First-principles data

BaHf(BO3)2 (R-3) | DFT-r2SCAN | bulk elastic modulus: 100 GPa
NiCr2O7 (P21/c) | r2SCAN+U | net spin moment: 0.2 μB per atom
In2AsTe (R-3m) | r2SCAN+rVV10 | modulus of rigidity: 35 GPa | E-modulus: 90 GPa
Y4BiTiTe4 (I4/m), wavelength: 633, thickness: 10 | DFT-r2SCAN | smallest principal value of ħω_p: 1.41 eV | intermediate-to-maximum principal plasma frequency ratio: 0.88 | R(633 nm): 21 % | plasmonic quality factor −ε_1/ε_2 at 633 nm: 0.00 | color coordinate L*: 56 | a* (+ red, − green): -1
Sr4BiAsO (I4mm) | r2SCAN+rVV10 | heat of formation: -1.8 eV/atom
LiYAlB6 (Pmma), (2 1 1) surface plane | DFT-r2SCAN | E_vac − E_F: 3.8 eV
TeO2 (P212121) | r2SCAN+rVV10 | bulk elastic modulus: 35 GPa [observed: TeO2 (tetragonal, P41212): bulk modulus 44.92 GPa (293 K, adiabatic, Hill average from single-crystal constants, ultrasonic pulse)]
Ta3AuAl2C (Fd-3m) | DFT-r2SCAN | modulus of rigidity: 124 GPa | E-modulus: 310 GPa
AgScP2S6 (P-31c) | DD-r2SCANH with spin-orbit coupling | calculated band gap E_g: 3.3 eV
Li2LaY2Ga (P4/mmm) | DFT-r2SCAN | maximum phonon frequency ω_max at the Gamma point (no NAC): 313 cm⁻¹ | frequency of the lowest-lying optical mode: 55 cm⁻¹ | frequency of La vibrating in phase with its periodic images: 65 cm⁻¹
BaAg4Cd (P6/mmm), (10-12) surface plane | DFT-PBEsol | E_vac − E_F: 3.5 eV
Dy3BeZrS7 (P63) | r2SCAN+rVV10 (remark: 4f moments left out) | net spin moment: 0.0 μB per atom